| compound | space group | case | method | remark | work function Φ [eV] |
|---|---|---|---|---|---|
| Pd3AgTe | P21/m | (010) surface, 7.1 Å film | r2SCAN+SOC | - | 4.77 |
| NiSb2Sn | P3m1 | (11-20)-oriented surface, 4.1 Å slab | BLYP | - | 4.03 |
| Ag3Zr2 | I4/mmm | (1 1 0)-oriented surface, 9.5 Å slab | HSE06 | - | 3.99 |
| C2InSnTi4 | P-6m2 | (11-20)-oriented surface, 7.8 Å slab | PBEsol | - | 3.60 |
| CoFe5Ni4 | - | (110)-oriented slab, ~8 Å slab cut parallel to {310} of the tetragonal parent structure, with Pt occupying the outermost Fe sites | v2-sregTM | - | 4.67 |
| CuTiZr | - | (110)-oriented slab, approx. thickness 9 Å, Au instead of the outermost Cu | r²SCAN | doubtful | 4.00 |
| MgY3Pd2CuAl2 | Amm2 | (110) surface, 7.5 Å film | LDA | - | 3.04 |
| ordered Hf0.75Zr0.25STe | Pm | 2D form, N = 2 layers | r2SCAN+D3(BJ) | - | 5.00 |
| CaGaIrSn | Cmc21 | (1 1 0)-oriented surface, 11.8 Å slab | r2SCAN+SOC | - | 4.47 |
| GaSc3 | Pm-3m | (3 1 1)-oriented surface, 7.8 Å slab | WC | - | 2.78 |
| Ni3N | P6322 | (11-20) surface, 9.1 Å film | GAM | - | 4.39 |
| FeIr4Zn | - | (110)-oriented slab, approx. thickness 8 Å, Mn instead of the outermost Fe | LDA | - | 5.16 |